Calculated properties

Calculations on the (110) surface of α-Sn (Fd-3m) (6.9 Å film, hydrogen-capped) with PBEsol yield an ionization energy of 4.63 eV. Calculations on a (11$\bar{2}$0)-oriented surface of ordered AlAs$_{0.5}$Sb$_{0.5}$ (R3m) (6.3 Å thick film) with PBE yield an ionization energy of 5.06 eV.